Relaxed structures from a DFT study of these cases:
- C on O's site with added H near the interface of amorphous Al2O3 on amorphous InGaZn4O7
- C on O's site near the interface of amorphous Al2O3 on amorphous InGaZn4O7

They can include metastable forms and reference structures, such as a clean host or a free molecule. Learned potentials proposed many of the starting structures, and made any amorphous part.

A periodic cell (Al52CGa11HIn11O154Zn44, net moment 1 μB), relaxed in r2SCAN:
274
Lattice="11 0 0 0 11 0 0 0 25.5228" pbc="T T T"
Al 3.617 1.345 0.024
Zn 0.55 1.334 0.14
Zn 3.559 4.404 0.061
O 8.558 7.718 0.143
O 5.529 3.934 0.173
Zn 5.064 8.607 0.342
Al 10.666 4.58 0.354
Zn 2.209 6.969 0.418
Ga 6.636 0.46 0.485
Zn 10.495 7.909 0.493
O 6.995 9.695 0.546
In 7.495 5.757 0.657
O 3.194 8.845 0.782
Zn 8.619 2.232 1.405
O 5.936 7.183 1.377
O 2.974 5.589 1.461
O 3.957 1.856 1.683
O 10.444 1.529 1.775
O 7.763 3.873 2.046
O 6.848 1.318 2.086
O 10.851 4.448 2.142
O 0.895 7.587 2.144
In 7.731 8.388 2.079
In 5.703 3.164 2.277
Zn 4.458 6.485 2.413
O 8.449 6.469 2.505
Zn 1.348 5.672 2.638
Zn 2.433 8.873 2.634
Zn 10.747 10.836 2.656
O 9.579 9.305 2.806
Ga 3.08 0.951 3.048
O 1.703 10.658 2.998
Zn 0.351 2.715 3.153
O 4.871 4.843 3.357
In 8.978 4.742 3.566
Zn 10.567 7.764 3.646
O 6.981 9.594 3.571
O 3.821 7.887 3.657
Zn 6.292 0.585 3.809
O 2.184 2.403 3.827
O 4.391 10.935 3.82
O 5.475 2.466 4.365
Zn 5.345 8.906 4.414
O 1.971 5.434 4.491
Ga 8.681 10.048 4.464
O 10.336 0.143 4.661
O 10.207 3.252 4.672
In 3.437 3.827 4.741
Zn 5.831 5.657 4.832
O 9.997 6.223 4.837
O 0.971 8.406 4.959
Zn 1.102 10.364 5.039
Zn 2.608 7.271 5.116
O 7.745 0.5 5.222
O 7.64 4.857 5.277
O 6.442 7.322 5.472
O 9.047 8.611 5.526
Zn 4.337 0.444 5.712
Zn 9.478 1.585 5.791
In 0.333 4.789 5.794
Ga 8.255 6.849 5.79
In 6.492 3.156 6.146
O 2.463 0.171 6.177
O 4.757 4.575 6.171
O 5.343 9.808 6.154
O 1.893 3.558 6.645
In 10.769 8.015 6.716
O 3.391 7.803 6.804
H 8.933 4.456 6.892
Zn 6.812 10.991 6.913
O 5.337 1.524 7.033
Zn 1.593 1.649 6.96
Zn 5.395 8.173 7.13
O 8.098 2.179 7.222
O 9.787 4.401 7.357
O 0.87 6.232 7.359
O 10.77 1.373 7.477
Zn 2.814 9.6 7.451
C 8.892 7.008 7.697
O 0.881 9.379 7.738
Zn 4.851 5.097 8.041
Zn 2.541 6.85 8.239
O 6.606 4.26 8.282
Zn 9.82 2.739 8.439
Ga 2.001 3.876 8.499
O 5.57 6.877 8.521
O 6.912 9.908 8.507
Zn 4.219 1.204 8.572
Zn 7.401 6.002 8.647
Zn 10.445 5.802 8.74
Zn 0.149 10.863 8.655
Zn 6.985 2.444 8.842
O 2.55 2.149 8.915
O 3.905 10.318 8.921
O 3.225 5.088 9.121
In 8.432 8.65 9.099
O 0.388 4.057 9.403
O 9.587 10.261 9.745
O 5.68 1.499 9.925
O 2.551 7.676 9.944
O 8.677 2.272 10.069
Zn 5.775 10.319 10.088
O 1.236 0.004 10.289
O 10.544 6.955 10.307
O 7.544 7.205 10.415
Zn 5.542 7.365 10.395
In 2.908 9.644 10.689
Ga 8.638 0.502 10.8
In 2.149 1.748 11.005
Ga 1.178 7.254 11.06
Zn 3.496 5.143 11.204
Zn 0.386 4.442 11.341
O 4.851 8.943 11.281
Ga 5.35 2.451 11.444
Ga 8.329 3.515 11.435
O 6.559 3.881 11.413
Zn 10.836 10.041 11.417
O 7.198 10.631 11.418
O 3.689 3.224 11.579
O 9.501 4.871 11.694
Zn 8.992 7.011 11.677
O 3.521 0.371 11.831
O 4.956 6.196 11.926
O 1.219 8.825 12.015
O 9.874 0.542 12.144
O 1.727 5.749 12.068
O 0.746 2.734 12.197
O 9.414 8.718 12.601
Zn 6.439 5.352 12.794
O 8.421 2.536 13.02
Zn 4.753 7.894 12.981
Zn 7.753 9.664 12.995
O 5.602 1.636 13.188
Ga 10.233 2.027 13.196
Al 4.105 0.529 13.457
O 8.026 6.265 13.557
Zn 9.689 5.327 13.714
Zn 0.027 8.607 13.654
O 3.018 7.535 13.862
Al 2.006 6.072 14.003
Zn 4.303 3.267 14.077
O 6.386 8.366 14.082
Ga 7.038 2.393 14.219
Zn 1.612 2.7 14.152
O 2.733 4.431 14.233
O 0.199 6.684 14.168
O 6.19 4.097 14.343
O 4.236 9.97 14.345
O 3.193 1.645 14.361
O 10.472 3.75 14.364
O 0.237 1.27 14.465
O 7.22 10.69 14.611
O 1.246 9.624 14.827
Al 7.6 7.331 14.943
Al 2.863 8.905 14.95
Al 5.811 9.78 15.253
Al 0.382 10.992 15.575
O 7.783 1.898 15.828
O 9.095 7.818 15.808
O 1.773 6.014 15.935
Al 8.133 0.191 16.009
O 4.327 5.715 16.002
Al 0.141 6.741 16.01
O 9.716 10.426 15.957
Al 10.739 3.786 16.093
Al 2.935 4.466 16.138
Al 5.884 4.804 16.061
O 1.473 3.267 16.245
O 4.6 3.264 16.158
O 6.813 6.402 16.193
O 5.329 0.173 16.554
O 10.089 5.427 16.562
O 3.185 8.403 16.597
O 6.399 8.919 16.692
O 7.38 4.182 16.989
Al 9.736 8.968 16.97
O 0.902 0.528 17.085
Al 4.833 1.796 17.11
O 0.338 8.199 17.059
O 9.841 2.883 17.241
Al 3.521 6.508 17.417
Al 1.609 2.005 17.522
Al 8.553 5.376 17.538
Al 7.949 2.564 17.557
O 7.735 0.01 17.745
Al 6.422 7.469 17.782
Al 1.921 8.653 17.843
O 3.278 1.544 17.934
O 3.041 4.745 17.918
Al 6.074 10.259 17.986
O 6.16 2.347 18.213
O 5.04 6.537 18.42
O 7.789 6.618 18.55
O 2.427 7.199 18.634
O 9.479 9.429 18.665
O 2.228 10.038 18.845
O 1.089 2.947 18.917
O 8.784 1.91 19.102
Al 10.2 3.08 19.104
O 9.165 4.579 19.088
O 5.943 8.819 19.059
Al 8.938 0.144 19.247
O 5.087 0.151 19.328
Al 3.325 0.358 19.258
Al 2.496 4.193 19.48
Al 5.729 3.101 19.728
O 3.928 3.107 20.094
O 6.453 4.694 20.052
O 1.123 5.297 20.072
Al 5.186 5.93 20.076
O 0.727 8.413 20.136
Al 10 8.5 20.059
Al 8.179 5.625 20.151
O 10.67 0.257 20.259
Al 2.017 6.962 20.342
Al 1.177 10.147 20.425
O 9.34 6.987 20.459
O 3.562 5.578 20.628
Al 5.018 8.646 20.563
O 7.747 10.798 20.551
O 2.434 0.432 20.797
Al 6.103 0.35 20.881
O 10.53 3.034 20.942
O 3.294 8.332 20.982
O 5.89 2.075 21.154
O 5.847 7.163 21.173
Al 0.561 4.37 21.433
O 9.519 9.183 21.635
O 5.273 9.986 21.648
Al 10.736 1.432 21.672
Al 4.23 2.631 21.845
O 2.182 3.759 22.045
O 8.371 5.542 22.018
O 1.823 6.636 22.146
Al 9.031 7.291 22.186
Al 8.4 10.471 22.222
O 0.937 10.071 22.366
O 9.222 1.123 22.512
Al 3.276 5.335 22.512
Al 2.336 0.317 22.595
O 3.945 1.147 22.774
O 4.7 4.081 22.805
Al 2.966 8.062 22.76
O 1.053 1.619 22.947
O 6.823 0.316 22.966
O 10.778 4.816 22.971
O 7.627 7.943 22.98
Al 5.969 7.218 23.066
O 4.206 6.82 23.151
Al 8.941 4.581 23.348
O 10.435 7.491 23.271
O 7.538 3.373 23.388
Al 10.61 9.302 23.388
Al 5.055 10.548 23.379
Al 7.883 1.653 23.534
O 3.245 9.834 23.483
Al 0.813 6.358 23.678
Al 1.646 3.277 23.782
O 8.96 9.941 23.89
Al 6.027 4.216 23.984
O 2.27 5.093 24.094
O 5.738 8.858 24.064
O 6.539 5.874 24.17
O 1.937 7.852 24.243
Al 7.705 8.865 24.546
O 3.033 2.75 24.757
Al 2.111 9.56 25.014
O 5.038 0.399 25.065
O 0.398 3.175 25.104
O 9.059 4.719 25.126
O 0.289 9.528 25.104
O 8.006 1.441 25.252
O 0.326 6.154 25.448
O 2.171 0.322 25.463

A periodic cell (Al52CGa11HIn11O154Zn44, net moment 1 μB), relaxed in r2SCAN:
274
Lattice="11 0 0 0 11 0 0 0 25.5228" pbc="T T T"
Al 3.611 1.348 0.038
Zn 3.548 4.403 0.042
O 8.537 7.74 0.144
Zn 0.546 1.337 0.163
O 5.504 3.893 0.155
Al 10.671 4.581 0.346
Zn 2.195 6.976 0.382
Zn 10.486 7.912 0.448
Zn 5.065 8.626 0.359
Ga 6.635 0.494 0.507
O 6.984 9.724 0.55
In 7.549 5.811 0.658
O 3.188 8.845 0.778
Zn 8.611 2.31 1.401
O 2.949 5.603 1.425
O 5.98 7.191 1.415
O 3.95 1.848 1.701
O 10.422 1.569 1.795
O 6.867 1.362 2.111
O 7.766 3.985 2.051
O 10.845 4.466 2.139
O 0.848 7.594 2.086
In 7.72 8.452 2.091
In 5.708 3.19 2.242
Zn 4.418 6.525 2.356
Zn 1.338 5.701 2.617
O 8.662 6.611 2.553
Zn 2.33 8.882 2.612
Zn 10.724 10.892 2.716
O 9.533 9.393 2.825
Ga 3.044 0.94 3.048
O 1.665 10.672 3.022
Zn 0.32 2.752 3.158
O 4.805 4.84 3.25
Zn 10.432 7.698 3.522
In 8.986 4.822 3.619
O 3.761 7.915 3.599
O 6.926 9.635 3.586
O 2.146 2.404 3.811
Zn 6.286 0.654 3.864
O 4.382 10.996 3.869
O 5.51 2.536 4.364
Zn 5.242 8.983 4.397
O 2.008 5.431 4.455
Ga 8.636 10.055 4.49
O 10.272 0.158 4.732
O 10.195 3.301 4.713
In 3.446 3.794 4.651
Zn 5.674 5.711 4.722
O 0.927 8.378 4.841
O 10.126 6.199 4.923
Zn 2.598 7.293 5.065
Zn 1.007 10.319 5.141
O 7.522 5.061 5.165
O 7.687 0.442 5.342
O 6.153 7.39 5.432
O 8.939 8.502 5.432
In 0.424 4.767 5.746
Zn 4.265 0.462 5.765
Ga 7.904 6.911 5.81
Zn 9.438 1.596 5.861
O 4.666 4.638 6.083
O 2.396 0.186 6.201
In 6.457 3.263 6.167
O 5.152 9.763 6.2
In 10.696 7.876 6.523
O 1.861 3.541 6.678
O 3.209 7.738 6.845
Zn 6.689 10.816 6.921
O 5.405 1.475 7.028
Zn 1.521 1.621 7.052
O 8.196 2.488 7.121
Zn 5.232 8.143 7.204
O 0.565 6.111 7.475
O 0.658 9.43 7.483
Zn 2.664 9.576 7.466
O 10.693 1.474 7.588
C 8.659 6.946 7.604
H 9.136 5.984 7.783
Zn 4.708 5.151 7.947
O 6.269 4.057 8.24
Zn 2.309 6.792 8.251
Zn 9.686 2.85 8.52
Ga 2.048 3.809 8.532
O 5.605 6.803 8.521
O 6.853 9.76 8.513
Zn 4.263 1.125 8.563
Zn 0.011 10.824 8.642
Zn 6.984 2.318 8.759
O 2.607 2.084 8.878
O 3.837 10.253 8.874
Zn 7.26 5.578 9.012
O 3.157 5.133 9.114
In 8.406 8.513 9.118
Zn 10.492 5.615 9.191
O 8.876 4.491 9.343
O 0.517 3.928 9.529
O 9.537 10.135 9.773
O 5.693 1.397 9.93
O 2.418 7.713 9.893
O 8.566 2.044 10.058
Zn 5.771 10.264 10.12
O 1.19 10.971 10.227
O 7.544 7.074 10.441
O 10.514 7.122 10.357
Zn 5.534 7.332 10.382
In 2.882 9.63 10.679
Ga 8.589 0.392 10.864
In 2.153 1.708 10.962
Ga 8.468 3.658 11.118
Ga 1.158 7.284 11.136
Zn 3.513 5.128 11.204
O 6.64 3.93 11.311
O 4.806 8.884 11.255
Ga 5.43 2.499 11.371
Zn 10.83 10.002 11.425
O 3.726 3.207 11.495
Zn 0.491 4.385 11.506
O 7.181 10.456 11.453
O 3.502 0.337 11.807
O 9.653 4.914 11.846
Zn 9.005 6.968 11.757
O 4.973 6.17 11.926
O 1.771 5.775 12.092
O 1.252 8.854 12.078
O 9.84 0.458 12.198
O 0.785 2.639 12.227
O 9.432 8.667 12.67
Zn 6.492 5.317 12.756
O 8.462 2.631 12.872
Zn 4.766 7.865 12.984
O 5.645 1.658 13.114
Zn 7.778 9.591 13.055
Ga 10.203 2.003 13.175
Al 4.151 0.536 13.405
O 8.026 6.248 13.593
Zn 0.039 8.598 13.712
Zn 9.687 5.3 13.799
O 3.044 7.536 13.885
Zn 4.329 3.263 14.05
Al 2.047 6.071 14.047
Ga 7.123 2.43 14.11
O 6.367 8.332 14.106
Zn 1.615 2.649 14.176
O 2.742 4.416 14.243
O 0.248 6.672 14.227
O 3.235 1.643 14.32
O 6.204 4.089 14.32
O 4.254 9.983 14.32
O 10.509 3.726 14.392
O 0.203 1.263 14.478
O 7.219 10.657 14.614
Al 2.884 8.93 14.942
O 1.262 9.634 14.853
Al 7.591 7.314 14.967
Al 5.806 9.768 15.259
Al 0.378 10.992 15.587
O 7.813 1.902 15.758
O 9.07 7.808 15.837
Al 8.145 0.194 15.98
Al 5.907 4.781 16.048
O 4.355 5.692 16.005
O 1.842 6.014 15.994
O 9.719 10.409 15.958
O 4.605 3.248 16.145
Al 10.758 3.758 16.11
Al 2.981 4.423 16.149
Al 0.2 6.71 16.057
O 6.828 6.378 16.222
O 1.497 3.249 16.261
O 5.327 0.157 16.555
O 10.118 5.41 16.585
O 3.204 8.423 16.59
O 6.397 8.908 16.701
O 7.402 4.158 16.977
Al 9.736 8.955 16.973
O 0.898 0.523 17.1
Al 4.835 1.782 17.095
O 0.343 8.193 17.07
O 9.852 2.854 17.25
Al 3.509 6.49 17.398
Al 1.613 1.995 17.542
Al 7.957 2.533 17.529
Al 8.552 5.375 17.533
O 7.741 0.038 17.724
Al 6.422 7.462 17.792
Al 1.937 8.659 17.829
O 3.285 1.536 17.934
O 3.074 4.72 17.932
Al 6.087 10.254 17.981
O 6.162 2.336 18.195
O 5.024 6.556 18.426
O 7.785 6.607 18.562
O 2.423 7.196 18.621
O 9.471 9.43 18.666
O 2.234 10.034 18.847
O 1.091 2.941 18.933
O 8.773 1.913 19.109
Al 10.192 3.076 19.107
O 9.172 4.582 19.088
O 5.974 8.824 19.073
Al 8.941 0.148 19.241
O 5.093 0.143 19.327
Al 3.334 0.351 19.255
Al 2.506 4.186 19.489
Al 5.738 3.092 19.713
O 6.45 4.689 20.044
O 3.938 3.097 20.1
O 1.124 5.299 20.062
Al 8.179 5.623 20.147
Al 5.183 5.926 20.069
O 0.726 8.414 20.14
Al 9.998 8.503 20.06
O 10.671 0.259 20.257
Al 2.014 6.963 20.329
Al 1.18 10.148 20.419
O 9.34 6.989 20.464
O 3.561 5.572 20.629
Al 5.029 8.641 20.564
O 7.751 10.801 20.551
O 2.441 0.43 20.792
Al 6.104 0.343 20.868
O 10.52 3.035 20.946
O 3.301 8.333 20.976
O 5.908 2.07 21.146
O 5.844 7.153 21.179
Al 0.555 4.372 21.419
O 9.518 9.189 21.639
Al 10.736 1.433 21.669
O 5.285 9.983 21.656
Al 4.259 2.626 21.842
O 2.171 3.764 22.037
O 8.356 5.548 22.02
O 1.82 6.639 22.136
Al 9.02 7.295 22.185
Al 8.399 10.48 22.222
O 0.942 10.072 22.36
O 9.225 1.126 22.52
Al 3.272 5.333 22.503
Al 2.342 0.32 22.584
Al 2.964 8.065 22.749
O 3.955 1.147 22.771
O 4.702 4.081 22.806
O 1.057 1.617 22.94
O 6.827 0.318 22.985
O 10.771 4.821 22.959
O 7.617 7.946 22.983
Al 5.963 7.214 23.071
O 4.199 6.821 23.154
Al 8.942 4.581 23.338
O 10.424 7.494 23.272
O 7.54 3.377 23.389
Al 10.607 9.309 23.374
Al 5.058 10.56 23.383
Al 7.887 1.658 23.543
O 3.247 9.844 23.485
Al 0.804 6.357 23.657
Al 1.639 3.27 23.769
O 8.954 9.945 23.891
Al 6.028 4.217 23.989
O 2.264 5.09 24.084
O 5.736 8.859 24.079
O 6.529 5.879 24.196
O 1.925 7.864 24.224
Al 7.684 8.885 24.538
O 3.015 2.741 24.759
Al 2.108 9.568 25.006
O 5.038 0.412 25.078
O 0.387 3.17 25.096
O 9.061 4.723 25.122
O 0.284 9.539 25.089
O 8.004 1.471 25.268
O 0.316 6.152 25.423
O 2.165 0.322 25.49

A periodic cell (Al52CGa11HIn11O154Zn44, charge +3), relaxed in r2SCAN:
274
Lattice="11 0 0 0 11 0 0 0 25.5228" pbc="T T T"
Zn 3.638 4.406 0.027
Zn 0.598 1.352 0.101
O 5.649 3.979 0.15
Al 10.686 4.611 0.339
Zn 2.363 6.912 0.283
O 8.576 7.625 0.342
Zn 10.577 7.905 0.416
Zn 5.109 8.637 0.356
Ga 6.712 0.487 0.517
In 7.37 5.698 0.484
O 7.058 9.709 0.629
O 3.245 8.826 0.755
Zn 8.653 2.403 1.367
O 3.057 5.59 1.443
O 6.028 7.162 1.386
O 4.022 1.916 1.656
O 10.451 1.627 1.761
O 6.931 1.414 2.121
O 7.824 4.12 2.059
O 0.925 7.614 2.093
O 10.807 4.569 2.161
In 7.721 8.411 2.182
In 5.75 3.204 2.251
Zn 4.517 6.496 2.406
Zn 10.709 10.894 2.546
Zn 1.416 5.724 2.566
Zn 2.442 8.921 2.559
O 9.586 9.361 2.902
O 1.681 10.716 2.908
Ga 3.086 0.984 2.953
Zn 0.32 2.75 3.172
O 4.984 4.862 3.354
O 8.113 6.818 3.545
In 9.083 4.915 3.592
O 3.836 7.924 3.567
Zn 10.716 7.873 3.582
O 7.015 9.663 3.707
Zn 6.29 0.609 3.8
O 2.172 2.42 3.769
O 4.375 10.944 3.758
O 5.382 2.428 4.379
O 2.111 5.474 4.422
Zn 5.253 8.985 4.417
Ga 8.734 10.22 4.518
O 10.32 0.336 4.608
In 3.5 3.803 4.614
O 10.242 3.419 4.729
Zn 5.813 5.684 4.91
O 10.278 6.377 4.883
O 1.106 8.57 4.862
Zn 1.122 10.545 4.893
Zn 2.72 7.331 5.054
O 7.6 4.587 5.261
O 7.691 0.578 5.38
Ga 8.059 7.311 5.384
O 6.198 7.412 5.533
Zn 4.279 0.521 5.646
In 0.513 4.872 5.701
O 9.067 8.861 5.747
Zn 9.457 1.689 5.864
O 4.74 4.522 6.133
H 8.131 4.705 6.071
O 2.429 0.199 6.158
In 6.383 3.023 6.204
O 5.077 9.795 6.181
In 10.909 8.069 6.514
O 1.831 3.545 6.651
O 3.303 7.72 6.835
Zn 6.66 10.778 6.89
Zn 1.539 1.617 7.005
O 5.362 1.415 7.09
O 8.249 2.542 7.265
C 8.569 6.734 7.303
Zn 5.333 8.172 7.263
O 0.637 6.235 7.395
Zn 2.849 9.607 7.383
O 10.719 1.311 7.5
O 8.885 5.606 7.71
O 0.918 9.252 7.809
Zn 4.635 5.065 7.97
Zn 2.365 6.862 8.256
O 6.296 4.109 8.407
O 6.72 9.577 8.405
Zn 9.814 2.652 8.543
Ga 1.915 3.797 8.504
Zn 4.198 1.157 8.636
O 5.415 6.761 8.598
Zn 0.073 10.741 8.64
Zn 6.976 2.36 8.841
O 2.491 2.088 8.89
O 3.855 10.271 8.939
Zn 10.529 5.771 8.976
In 8.38 8.447 8.955
O 3.028 5.086 9.111
O 0.193 3.941 9.283
Zn 6.836 5.549 9.503
O 9.462 10.138 9.653
O 5.69 1.394 9.937
O 2.641 7.622 9.998
O 8.611 2.185 10.088
Zn 5.747 10.187 10.088
O 7.661 7.002 10.334
O 10.583 7.036 10.346
Zn 4.782 7.352 10.271
O 1.142 10.969 10.272
In 2.826 9.68 10.722
Ga 8.585 0.393 10.775
In 2.096 1.69 11.006
Ga 1.227 7.239 11.129
O 6.561 3.906 11.336
Zn 3.446 5.027 11.325
O 4.754 8.933 11.322
Ga 5.351 2.416 11.419
Zn 0.341 4.391 11.389
Zn 10.745 9.943 11.39
O 7.159 10.508 11.388
O 3.67 3.143 11.458
Ga 8.325 3.45 11.457
O 9.482 4.836 11.644
Zn 8.983 7.008 11.725
O 3.474 0.364 11.842
O 4.915 6.149 11.892
O 1.218 8.827 12.019
O 9.836 0.496 12.091
O 1.69 5.684 12.054
O 0.705 2.69 12.159
O 9.416 8.717 12.594
Zn 6.418 5.352 12.808
O 8.405 2.495 13.027
Zn 4.784 7.862 13.009
Zn 7.735 9.639 13.014
O 5.598 1.628 13.157
Ga 10.212 1.955 13.184
Al 4.099 0.509 13.458
O 8.035 6.253 13.538
Zn 9.677 5.283 13.737
Zn 0.013 8.6 13.683
O 3.01 7.503 13.832
Al 1.991 6.048 14.033
O 0.182 6.662 14.131
O 6.406 8.348 14.079
Ga 7.026 2.358 14.238
Zn 1.603 2.668 14.173
Zn 4.319 3.235 14.151
O 2.74 4.406 14.204
O 10.477 3.698 14.345
O 6.198 4.082 14.33
O 4.245 9.945 14.336
O 0.26 1.203 14.41
O 3.201 1.632 14.365
O 7.216 10.696 14.602
O 1.252 9.59 14.829
Al 2.871 8.871 14.937
Al 7.622 7.317 14.952
Al 5.816 9.775 15.262
Al 0.387 10.963 15.572
O 7.79 1.883 15.833
O 9.146 7.789 15.791
O 1.735 5.985 15.902
O 9.717 10.399 15.949
Al 8.138 0.173 16.015
O 4.324 5.703 15.986
Al 0.101 6.739 15.99
Al 10.738 3.761 16.086
Al 2.917 4.476 16.134
Al 5.892 4.792 16.074
O 1.478 3.249 16.233
O 4.633 3.251 16.174
O 6.821 6.388 16.182
O 10.077 5.397 16.526
O 5.344 0.154 16.557
O 3.205 8.374 16.583
O 6.463 8.912 16.68
O 7.385 4.163 17.003
Al 9.75 8.953 16.985
O 0.907 0.519 17.071
Al 4.854 1.781 17.129
O 0.349 8.18 17.063
O 9.848 2.863 17.245
Al 3.565 6.508 17.427
Al 1.621 1.989 17.518
Al 8.576 5.34 17.546
Al 7.957 2.538 17.572
O 7.753 0.018 17.757
Al 6.462 7.457 17.778
Al 1.937 8.641 17.83
O 3.291 1.532 17.934
O 3.046 4.754 17.902
Al 6.103 10.245 17.983
O 6.176 2.327 18.236
O 5.083 6.516 18.413
O 7.829 6.606 18.537
O 2.46 7.2 18.634
O 9.495 9.429 18.677
O 2.236 10.03 18.839
O 1.105 2.939 18.912
O 5.971 8.805 19.047
O 8.803 1.905 19.126
Al 10.22 3.065 19.111
O 9.207 4.576 19.098
Al 3.338 0.343 19.249
O 5.099 0.12 19.326
Al 8.96 0.141 19.263
Al 2.51 4.182 19.451
Al 5.75 3.109 19.741
O 3.941 3.121 20.08
O 6.487 4.698 20.073
O 1.162 5.284 20.077
Al 8.216 5.625 20.149
Al 5.227 5.942 20.081
Al 10.019 8.516 20.081
O 0.746 8.403 20.157
O 10.7 0.236 20.279
Al 2.044 6.96 20.334
Al 1.213 10.134 20.426
O 9.336 7.012 20.474
O 3.601 5.604 20.635
Al 5.044 8.668 20.556
O 7.775 10.796 20.582
O 2.47 0.43 20.803
Al 6.121 0.35 20.851
O 10.56 3.012 20.961
O 3.318 8.363 20.974
O 5.881 2.062 21.16
O 5.885 7.189 21.177
Al 0.608 4.341 21.425
Al 10.773 1.409 21.688
O 9.546 9.181 21.686
O 5.328 9.99 21.67
Al 4.204 2.627 21.828
O 8.43 5.525 22.019
O 2.229 3.746 22.059
O 1.851 6.645 22.141
Al 9.059 7.278 22.207
Al 8.412 10.46 22.262
O 0.984 10.061 22.385
Al 3.316 5.361 22.493
Al 2.375 0.315 22.598
O 9.277 1.087 22.56
Al 2.982 8.094 22.738
O 3.971 1.157 22.814
O 4.712 4.077 22.778
O 6.868 0.314 23.027
O 1.086 1.614 22.988
O 10.847 4.794 22.981
Al 5.986 7.251 23.046
O 7.681 7.888 23.074
O 4.225 6.864 23.155
Al 9.016 4.543 23.311
O 10.452 7.485 23.317
O 7.594 3.356 23.362
Al 10.635 9.309 23.384
Al 5.112 10.569 23.393
O 3.297 9.847 23.501
Al 7.936 1.643 23.554
Al 0.845 6.361 23.654
Al 1.683 3.296 23.786
Al 6.066 4.18 23.885
O 8.98 9.908 23.954
O 2.331 5.122 24.097
O 6.508 5.852 24.085
O 5.81 8.872 24.108
O 1.944 7.883 24.222
Al 7.742 8.832 24.618
O 3.079 2.771 24.759
Al 2.151 9.576 25.006
O 5.108 0.405 25.107
O 0.453 3.208 25.139
O 9.078 4.724 25.105
O 0.321 9.562 25.119
O 8.056 1.493 25.286
O 0.389 6.154 25.442
O 2.227 0.331 25.509
Al 3.674 1.357 25.519
